{"compound": "GeSi3C3Sn", "space_group": "P1", "system": "N dopant on a C site (NC) (site 6 of 6), 1 in 12", "method": "LDA", "remark": "doubtful: it includes the strain energy of another functional's geometry", "ΔE_sub [eV]": -1.02}